bare bixbyite In2O3(111), reaction In* + Hdmae(g) → In(dmae)* + H* (on O) (dmae = 2-dimethylaminoethoxide) at a top In atom (originally bonded to 5 O), 1.78 nm² cell; ωB97M-V//r²SCAN+rVV10 (remark: not checked against measurements); reaction energy of the ligand's uptake: -2.56 eV
bare TiN(100) surface, (tert-butyl)(dimethylamino)dimethylsilane adsorbed, 1.16 nm² supercell; transition-state theory on optB88-vdW//r²SCAN+rVV10 (remark: not checked against measurements); Arrhenius activation energy of molecular desorption (250 °C): 0.95 eV; log10 of the rate constant of molecular desorption in s⁻¹ (150 °C): 8.2; log10 of the rate constant of molecular desorption in s⁻¹ (250 °C): 10.4; log10 of the rate constant of molecular desorption in s⁻¹ (350 °C): 11.9; log10 of the rate constant of molecular desorption in s⁻¹ (450 °C): 12.9
ZnEt2 adsorbed on a free monolayer of WSe2, 0.66 intact molecules per nm²; ωB97M-V//r²SCAN+rVV10 (remark: not checked against measurements); adsorption energy (negative if bound): -0.60 eV
aqueous [CoF4(H2O)2]⁻, octahedral, singlet; B3LYP-D4/C-PCM with 12 explicit outer waters; mean bond length from Co to F: 1.862 Å; mean bond length from Co to water: 1.933 Å; number of hydrogen bonds donated to the outer waters: 4; number of hydrogen bonds accepted from the outer waters: 9
O diffusion along the Σ3(111)[11̄0] symmetric tilt GB in fcc Al; DFT-PBEsol (remark: the same calculation in r2SCAN missed its lab check); migration barrier of the interstitial O (along [1-10]): 0.78 eV; migration barrier of the interstitial O (along [11-2]): 0.78 eV
interstitial O atom in a stack of orthorhombic Hf₀.₅Zr₀.₅O₂ sandwiched between W(001) electrodes, located in the electrode at a distance of 2.9 Å from interface #1, areal concentration 7.5×10¹³ cm⁻²; LAK (remark: one site in one model; not checked against measurements); formation energy at the electrode's Fermi level (against O2 molecules): 0.00 eV
monoclinic HfO₂(1̄11) hydroxylated to 2.3 bridged and 2.3 terminal OH groups/nm², Hf atom (bonded to O and 11 C, and to O of the surface) of intact adsorbed Hf(MeCp)2Me(OMe), adsorbed at an areal density of 0.76/nm²; HSE06 ΔSCF on r²SCAN+rVV10 geometries (remark: its lab check passed, but had no case like this; less sure for a transition metal in a compound); core-level Hf 4f7/2 binding-energy shift (relative to the substrate's own line): -0.34 eV
chain-C6 adsorbed on Al-terminated θ-CuAl2(001), chain-C6: a chain of bare carbon atoms; rev-vdW-DF2; net Bader charge on the adsorbate: -4.12 e; work function change on adsorption (one adsorbate per 1.46 nm²): 0.37 eV; highest harmonic wavenumber of the adsorbate: 1901 cm-1